{"formula": "BeCl2", "sg": "I-42d, tetragonal", "xc": "SCAN", "calculated minimum direct band gap [eV]": 7.074}
{"formula": "Nb5Al3", "sg": "Cmmm, orthorhombic", "case": "using the Nb5In3 cell parameters", "xc": "HISS", "calculated bandgap energy [eV]": 0.00}
{"formula": "Cu2PdZn4", "sg": "I4/mmm, tetragonal", "xc": "HSE06", "K0 [GPa]": 101}
{"formula": "Zr3TiO8", "sg": "P-43m, cubic", "xc": "HSE06", "calculated minimum direct band gap [eV]": 5.228}